When Pca2₁ HfO₂ with 3.12% Ca on cation sites, compensated by vacancies on 1.56% of O sites ((111) film at +3% biaxial strain, one quasi-random Hf31CaO63 cell, single domain, axis 1 the long one and 3 along the polarization as counted from fluorite) is calculated with DFT-r2SCAN (remark: not checked against measurements), the piezoelectric stress constant e31 is -4.55 C m⁻², the piezoelectric stress constant e32 is -2.55 C m⁻², the piezoelectric stress constant e15 is -0.68 C m⁻² and the piezoelectric stress constant e24 is 0.53 C m⁻².

We ran B2GP-PLYP-D3(BJ)//ωB97X-D3(BJ) on the polar dissociation of an isolated IrHCl molecule to IrH⁺ and Cl⁻ by electron impact (remark: not checked against measurements) and found that its 0 K thermochemical threshold energy is 8.65 eV.